With HSE06 hybrid DFT, we obtain for orthorhombic GaAlIn2NAs3 [No. 25] (remark: without LO-TO splitting) a maximum zone-center phonon frequency (no LO-TO splitting) of 516 1/cm.
With DFT (PBEsol), we obtain for intermetallic CrMo$_3$Ru$_2$ [R$\bar{3}$m, #166] (-2.4% equibiaxial strain in (11$\bar{2}$0)) (remark: without LO-TO splitting) a maximum zone-center phonon frequency (no LO-TO splitting) of 418 1/cm.